DFT results

When the initial uptake of tetrakis(dimethylamido)hafnium after the inhibitor (dimethylamino)trimethylsilane (100 Pa; a layer with a one-molecule gap in each cell wherever it stays) on clean W(110) vs. amorphous HfO₂ with 6.7 OH/nm² (precursor at 10 Pa) is calculated with transition-state theory on optB88-vdW//r2SCAN+rVV10 (no better than guessing on published processes) (remark: r2SCAN+rVV10 missed its lab check on sticking probabilities; first steps on ideal surfaces, not a film's selectivity; one patch of a glass that a learned potential made; this approach missed its lab check on selectivity; uptake on HfO2 is rough; uptake on W(110) may be too high), the log10 of the uptake rate on W(110) over that on HfO2 (150 °C) is 0.0 and the log10 of the uptake rate on W(110) over that on HfO2 (250 °C) is 0.1.